Computed values

SG4 gives a substitutional As impurity at the Ti site in MoSi2-type Ti2Pd in I4/mmm (site fraction 1/18) a mean density of states in a window of roughly ±0.4 eV centred on EF of 0.830 states/eV per atom.
WC gives a neutral Ga interstitial in Ga4Al2NP5 in P3m1 (36-atom cell) a calculated maximum bandgap in the neighbourhood of the Fermi energy of 0.403 eV and a calculated electronic gap between occupied and empty levels of 0.000 eV.
mBEEF gives Pd2PtNi5 in Cmmm a total magnetic moment per atom of 0.6 μ_B/atom.
r2SCAN gives Pd2Ni3PtSi4 in Amm2 an aggregate shear-wave velocity VS of 2.498 km/s and a Debye temperature derived from elastic moduli of 360.5 K.
SCAN predicts that CdSn5Te2S4 in C2/m (remark: doubtful: it includes the strain energy of another functional's geometry) has a formation enthalpy of -0.3 eV/atom.
HSE06 gives the Cu2InAlS4 (1 0 0) surface in I-42m (film 13.5 angstroms in thickness) a calculated VBM–CBM gap of 1.6 eV.
PBEsol+SOC predicts that the Nd2Fe2O3Se2 (1 0 0) surface in I4/mmm (film 3.9 angstroms in thickness) has a workfunction of 4.4 eV.
r2SCAN gives the LaYZn2In2 (11-20) surface in P-3m1 (film 9.3 angstroms in thickness) a nearest-neighbor distance averaged over all atoms of 2.843 angstrom, a separation of the film's two opposite outermost atomic planes of 7.268 angstrom and a closest atom–atom distance of 2.694 angstrom.
r2SCAN gives neutral Cr on the Mn site in Cr3MnGa2 in P4mm (24 atoms per supercell, pure elements as reference) (remark: doubtful: the cells may be in different spin or electronic states, so their differences needn't come from the stated change) an E_f of -0.1 eV.
MS0 predicts that the Nb2IrAl3 (10-10) surface in P6_3/mmc (film 4.5 angstroms in thickness) (remark: doubtful) has a mean density of states in a window of roughly ±0.2 eV centred on EF of 1.135 states/eV per atom.
r2SCAN predicts that the cubic elpasolite Cs2KInCl6 (1 1 0) surface (film 7.7 angstroms in thickness) has a conduction band minimum below the vacuum level of 2.6 eV.
r2SCAN+D3(BJ) predicts that a substitutional Nb impurity at the In site (site 2 of 2) in γ-indium(II) selenide in R3m (site fraction 1/14) has a total magnetization of the cell of 2 μB and a maximum atom-resolved spin moment of 1.300 μB.
HISS gives Ca3SbBr3 in Pm-3m a calculated maximum bandgap in the neighbourhood of the Fermi energy of 2.834 eV and a calculated electronic gap between occupied and empty levels of 2.834 eV.
LDA+U gives a substitutional Ir impurity at the Sn site in cassiterite (tin(IV) oxide) (site fraction 1/8) a total magnetization of the cell of 1.031 μB and a maximum atom-resolved spin moment of 0.593 μB.
HSE12s gives the (100) surface of Cu5Ge in C2/m (3.8 Å film) (remark: doubtful: it includes the strain energy of another functional's geometry) a surface energy γ of 1.3 J m-2.
r2SCAN gives a substitutional As impurity at the P site (site 2 of 2) in KNaMg2P2 in P4mm (site fraction 1/8) a calculated maximum bandgap in the neighbourhood of the Fermi energy of 1.935 eV and a calculated electronic gap between occupied and empty levels of 1.935 eV.